paraelectric LiNbO₃ by GGA-PBEsol (remark: doubtful: it includes the strain energy of another functional's geometry) -> formation energy from the elements -2.6 eV per atom [observed: LiNbO3 (R3c): formation enthalpy -1338 kJ/mol]
CdSnSeTe (No. 160) by GGA-PBE -> formation energy from the elements -0.4 eV per atom
HfZr₃Se₈ (No. 215) by GGA-PBE (remark: doubtful: it includes the strain energy of another functional's geometry) -> formation energy from the elements -1.1 eV per atom
Ti₂SnO₆ (No. 21) by GGA-PBE -> formation energy from the elements -2.4 eV per atom
Fe₃Pd (No. 187) by WC (remark: doubtful: it includes the strain energy of another functional's geometry) -> formation energy from the elements 0.2 eV per atom
PdSi (No. 59) by GGA-PBE (remark: doubtful: it includes the strain energy of another functional's geometry) -> formation energy from the elements -0.4 eV per atom [observed: PdSi (Pnma): formation enthalpy -54 kJ/mol, or -0.28 eV/atom]
Er₃Cr₇BC (No. 194) by GGA-PBE -> formation energy from the elements 0.1 eV per atom
BiTaO₄ (No. 88) by PW91 -> formation energy from the elements -2.3 eV per atom
In₂GaSb₃ (No. 8) by GGA-PBE -> formation energy from the elements -0.1 eV per atom
NbPt₂Ta₃ (No. 26) by GGA-PBE (remark: doubtful: it includes the strain energy of another functional's geometry) -> formation energy from the elements -0.3 eV per atom
HfGeSi2O8 (I-4m2) by DFT-LDA (remark: doubtful: it includes the strain energy of another functional's geometry) -> formation energy from the elements -2.9 eV per atom
BaPbTi₂O₆ (No. 107) by MACE-MPA-0 (machine-learned potential) (remark: doubtful: it relaxed to a cell whose proportions differ from the given one's by over 8%) -> formation energy from the elements -2.9 eV per atom
HfW3Si8 (Cmmm) by PET-OMAD-S (machine-learned potential) -> formation energy from the elements -0.4 eV per atom
HfZr₄Se₁₀ (No. 166) by MACE-MPA-0 (machine-learned potential) -> formation energy from the elements -1.1 eV per atom
Cd₂MgS₂Se (No. 44) by GGA-PBE (remark: doubtful: it includes the strain energy of another functional's geometry) -> formation energy from the elements -0.9 eV per atom
Ga₃Pb₂S₂ (No. 166) by SCAN (remark: doubtful: it includes the strain energy of another functional's geometry) -> formation energy from the elements 0.1 eV per atom
AgIn (No. 123) by SevenNet-0 (machine-learned potential) (remark: doubtful: it relaxed to a cell whose proportions differ from the given one's by over 8%) -> formation energy from the elements 0.0 eV per atom
SrAl₂ZrO₆ (No. 155) by GGA-PBEsol -> formation energy from the elements -3.1 eV per atom
InGa₄P₂Sb₃ (No. 160) by r2SCAN meta-GGA (remark: doubtful: it includes the strain energy of another functional's geometry) -> formation energy from the elements -0.3 eV per atom
Al₂NP (No. 156) by RPBE -> formation energy from the elements -0.6 eV per atom
TlAg₂PS₄ (No. 121) by PET-OMat-S (machine-learned potential) -> formation energy from the elements -0.3 eV per atom
HfSiC2 (P3m1) by SCAN (remark: doubtful: it includes the strain energy of another functional's geometry) -> formation energy from the elements 0.3 eV per atom
TlS₂VO₈ (No. 2) by PBE+U -> formation energy from the elements -2.0 eV per atom
Nb₂S₅ (No. 25) by GGA-PBEsol -> formation energy from the elements -0.6 eV per atom
InGaAl2Sb4 (P3m1), P3m1 order with 30% unlike pairs by MACE-MPA-0 (machine-learned potential) -> formation energy from the elements -0.1 eV per atom
KLaNBr (No. 160) by PET-OMat-S+D3(BJ) (machine-learned potential) -> formation energy from the elements -1.5 eV per atom
LiNiZr₂F₁₁ (No. 12) by PBE+U -> formation energy from the elements -3.7 eV per atom
Zn3InAlO6 (R3m) by SevenNet-0 (machine-learned potential) -> formation energy from the elements -1.9 eV per atom
AuAg (No. 221) by LAK (remark: doubtful: it includes the strain energy of another functional's geometry) -> formation energy from the elements 0.0 eV per atom [observed: Ag0.5Au0.5 (alloy, Fm-3m): formation enthalpy -0.0412 eV/atom (solid solution)]
W2Re2S7Se (P3m1) by optB88-vdW (remark: doubtful: it includes the strain energy of another functional's geometry) -> formation energy from the elements -0.6 eV per atom
BaSr₂Ru₃O₉ (No. 65) by TPSS (remark: doubtful: it includes the strain energy of another functional's geometry) -> formation energy from the elements -1.8 eV per atom
SnMo₂VS₈ (No. 187) by DFT-LDA (remark: doubtful: it includes the strain energy of another functional's geometry) -> formation energy from the elements -1.0 eV per atom